PBEsol gives Ag1 Al9 Nb1 W1 (Fmm2) a mean atomic volume of 15.6 Å³/atom.
PBEsol gives Cd2Si2P3Sb (C2) a softest optical mode frequency at q = 0 (negative if unstable) of 52.66 1/cm.
BEEF-vdW predicts that Ge1 La2 N2 Ru4 Si3 (Amm2) has an average DOS within approximately ±0.4 eV of the Fermi level of 0.423 states/eV per atom.
HSE06 predicts that CdSb-type zinc monoarsenide (at 16 gigapascals) (remark: doubtful) has a calculated direct band gap of 1.851 eV.
optB86b-vdW gives Nb3 Si4 Ti3 (Amm2) (remark: doubtful: it includes the strain energy of another functional's geometry) a ΔEf of -0.75 eV per atom.
MS1 predicts that Ba1 Ga1 Li1 Pd1 (R3m) has a mean atomic volume of 24.4 Å³/atom.
PBEsol predicts that Au1 Ba1 Ga1 Sn2 (I4mm) has a bulk resistivity at room temperature of 18.3 micro-ohm cm.
r²SCAN+D3(BJ)-ATM predicts that Br2 Cl4 In1 Li1 Na2 (P1) has a total (electronic + ionic) dielectric constant of 6.3.
PET-MAD-S 1.6 (machine-learned potential) gives Al1 N2 Nb4 Si1 (P-6m2) a softest optical mode frequency at q = 0 (negative if unstable) of 89.96 1/cm.
r2SCAN predicts that Fe1 Na1 S4 Ti1 (Cm) (at 2.5 gigapascals) (remark: doubtful: the cell isn't fully relaxed) has a largest local magnetic moment (spin contribution) of 1.228 Bohr magnetons.
PBEsol predicts that Cu3 Ga1 S4 (I-42m) has a bulk resistivity at room temperature of 25.4 micro-ohm cm.
PBEsol gives Ga1 Rh1 Ti1 (P63/mmc) a basal-plane resistivity scaling figure of merit (ρ0λ) of 12.23 10⁻¹⁶ Ω m², a ρ0 × λ (∥ c) of 7.724 10⁻¹⁶ Ω m², an isotropic Poisson ratio (VRH) of 0.350, a longitudinal sound speed in the polycrystalline material of 5.561 km/s, an isotropic aggregate VS of 2.669 km/s and a θD from elastic constants of 368.6 K.
r2SCAN gives S4 Ta1 W2 (C2/m) (constrained to the VW2S4 lattice) an average DOS within approximately ±0.2 eV of the Fermi level of 0.474 states/eV per atom.
PBEsol gives Cu8 Sc2 Ti1 Zr1 (I4/mmm) (constrained to the Sc2ZrTiAg8 lattice) (remark: without LO-TO splitting) a highest phonon wavenumber at q = 0 (without LO–TO splitting) of 186 1/cm.
TPSS gives Hf1 In1 Ti1 Zn1 (P4mm) a ΔEf of -0.18 eV per atom.
r2SCAN predicts that Bi1 Mn2 S1 (R-3m) has a ΔEf of -0.46 eV per atom.
r2SCAN predicts that TiTaGe2 (Pmmm) has a ρ of 9.528 g/cc, a mean nearest-neighbour (NN) spacing of 2.626 Å, a lattice parameter a of 3.647 Å, a b-axis length of 3.780 Å, a c of 4.729 Å and an average Ge-site bond length (12 nearest neighbors) of 2.880 Å.
PBEsol predicts that Ge5 N8 Sn1 (F-43m) has a mean atomic volume of 10.5 Å³/atom.
MACE-MPA-0 (machine-learned potential) gives PtPbAsO6 (P312) a bulk modulus of 73 GPa.
PBEsol predicts that C1 Ge3 Hf1 Si2 Ta1 (Cm) (remark: without LO-TO splitting) has a highest phonon wavenumber at q = 0 (without LO–TO splitting) of 814 1/cm.
SevenNet-l3i5 (machine-learned potential) predicts that H6 Ir1 K1 Sr1 (F-43m) has a ΔEf of -0.52 eV per atom.
HSE06 predicts that Co1 Hf1 Ni1 Zr1 (Amm2) (+2% biaxial strain parallel to (001)) has a calculated band gap Eg of 0.00 eV.
HSE06 predicts that S2 Se4 Ti3 (P-3m1) (constrained to the Ge3S2Se4 lattice) has an average DOS within approximately ±0.2 eV of the Fermi level of 0.121 states/eV per atom.
HSE06 gives Hf1 O4 Zn2 (Imma) (remark: without LO-TO splitting) a highest phonon wavenumber at q = 0 (without LO–TO splitting) of 685 1/cm.